Simulation summary

formula & space group & method & result \\
\hline
Sc$_6$As$_2$PSe$_3$ & C2/m & r2SCAN meta-GGA & interband contribution to ε$_2$ at 3 eV 7.9; interband contribution to ε$_2$ at 5 eV 9.8 \\
CaSbO(AsO$_4$) & P2$_1$2$_1$2$_1$ & r2SCAN meta-GGA & formation enthalpy -1.92 eV/atom \\
ordered SrMg$_{0.2}$Zn$_{0.8}$ & P4/mmm & r2SCAN meta-GGA & ω$_p$ 4.33 eV; square root of the mean-square Fermi velocity 5.56 ×10⁵ m/s; product of electrical resistivity ρ and carrier mean free path λ 16.6 ×10⁻¹⁶ Ω m²; minimum plasma frequency 4.22 eV; plasma frequency along the direction where it is highest 4.38 eV; ρ$_{0λ}$ along the best axis 15.3 ×10⁻¹⁶ Ω m² \\
C$_8$H$_{12}$Br$_4$CuN$_6$ & P2$_1$/c & r²SCAN+rVV10 & Cu-site V$_{zz}$ -12.5 ×10²¹ V/m²; (V$_{xx}$ − V$_{yy}$)/V$_{zz}$ at the Cu site 0.00; magnitude of the Cu quadrupole coupling constant 66.3 MHz; frequency of the uppermost Cu NQR line 33.2 MHz \\